Compound  Space group  System  Theory  Result  measured
rock-salt ScN  Fm$\bar{3}$m  -3.6% biaxial strain in the (001) plane, other dimensions held  AM05  average DOS within approximately ±0.2 eV of the Fermi level 0.040 states/eV per atom; energy difference ΔE with respect to the unstrained lattice 55.26 meV/atom; mean in-plane stress σ$_{∥}$ (positive = tensile) -23.96 GPa  -
rock-salt ScSb  -  at 6 GPa  DFT (PBEsol)  length of lattice vector a 5.666 Å; density ρ 6.087 g/cm^3; average nearest-neighbor distance 2.833 Å; min. Sc–1NN distance 2.833 Å; distance from Sc to its farthest first-shell neighbor 2.833 Å; ΔV/V -6.949 %  ScSb (NaCl type, Fm-3m) at ambient pressure: a = 5.859 Å